LC-ωPBE gives a Si dangling bond (backed by two C and one N) near the interface of nitrided SiO2 on 4H-SiC(11-20) (0.6 Å into the 4H-SiC from interface 2, total charge 0, reaction: Si• + HF → Si-F + H) (remark: one path at one site in one model; not checked against measurements) an energy change from the isolated neutral dangling bond and gaseous HF to the initial state of 0.48 eV, an apparent activation energy relative to the separated neutral dangling bond and gas-phase HF of 1.24 eV, an E$_{FS}$ relative to neutral DB + HF(g) of -0.53 eV and a reaction energy ΔE$_{r}$ with non-interacting reactants and non-interacting products of -0.66 eV.
HSE06 gives an As DB (backed by 2 Ga) near the Al$_{2}$O$_{3}$/GaAs(001) interface (As-terminated GaAs) (0.7 Å into the GaAs from interface 1, the upper As-terminated (001) face of GaAs against Al2O3, total charge 0, reaction: among the atoms of As• + HF, a step that breaks As-As, O-Al and F-H and forms As-H, As-As and Al-F) (remark: one path at one site in one model; an end point may not be fully relaxed; may include a change elsewhere in the stack; not checked against measurements) an energy change from the isolated neutral dangling bond and gaseous HF to the initial state of -0.05 eV and a reaction energy ΔE$_{r}$ with non-interacting reactants and non-interacting products of 0.34 eV.